{"formula": "CoCp2 adsorbed on hydroxylated monoclinic ZrO2(-111), with 4.5 bridging OH per nm²", "case": "coverage 0.75 per nm², intact", "xc": "r2SCAN+rVV10", "shortest bond from adsorbate C to surface Zr [Å]": 2.80, "largest-magnitude change in Co-C bond length on adsorption (signed) [Å]": -0.037, "largest Δd(C-C) on adsorption [Å]": 0.020}